O adatom layer on the (100) face of iridium, cell cross-section 1.19 nm^2 by harmonic free energies on r2SCAN+rVV10//rev-vdW-DF2 (remark: rough, and ignores reactions) -> equilibrium θ under O2 (10 Pa, 200 °C) 13.4 per nm², equilibrium θ under O2 (10 Pa, 300 °C) 13.4 per nm², equilibrium θ under O2 (10 Pa, 400 °C) 13.4 per nm²